Calculated properties

When P substituting for Ti in anatase TiO2 (I41/amd) (1 in 10) is calculated with HSE (remark: doubtful: it includes the strain energy of another functional's geometry), the energy of substitution is 5.46 eV.

When Sr substituting for W in delta-WN (P-6m2) (1 in 18) is calculated with GGA-PBEsol, the energy of substitution is -0.15 eV.

When the point defect N_{S} in MoSTe (Pnma, orthorhombic) (1 out of 8) is calculated with BEEF-vdW (remark: doubtful: it includes the strain energy of another functional's geometry), the energy of substitution is 1.59 eV.

When Cl substituting for Se (site 2 of 2) in Pb4SSe3 (P4/mmm) (1 in 12) is calculated with GGA-PBEsol, the energy of substitution is -0.37 eV.

When the point defect Mo_{Ti} in L12 TiRh3 (1 out of 8) is calculated with GGA-PBEsol, the energy of substitution is 1.20 eV.

We ran LDA on the point defect Br_{P} in black P (Cmce, orthorhombic) (1 out of 24) (remark: doubtful: it includes the strain energy of another functional's geometry) and found that its energy of substitution is 1.58 eV.

When the point defect In_{Hf} in Hf3Zn3N (Fd-3m, cubic) (1 out of 12) is calculated with rev-vdW-DF2 (remark: doubtful: it includes the strain energy of another functional's geometry), the energy of substitution is 2.51 eV.

We ran rVV10 on the point defect Br_{Se} in a sheet of Pd2Te2SeS (1 out of 4) and found that its energy of substitution is -0.29 eV.

When the point defect Pt_{Mg} in chalcopyrite MgGeAs2 (1 out of 8) is calculated with r²SCAN, the energy of substitution is 1.59 eV.

When Ga substituting for In (site 1 of 2) in CuZn3InS5 (P1) (1 in 4) is calculated with MS1 (remark: doubtful: it includes the strain energy of another functional's geometry), the energy of substitution is -0.30 eV.

We ran r2SCAN+rVV10 on the point defect Mn_{Sc} in Ra2ScCuO4 (P4/mmm, tetragonal) (1 out of 4) and found that its energy of substitution is 4.26 eV.

When the point defect Cl_{C} in La6In2CO (Fm-3m, cubic) (1 out of 4) is calculated with r²SCAN (remark: doubtful), the energy of substitution is -1.96 eV.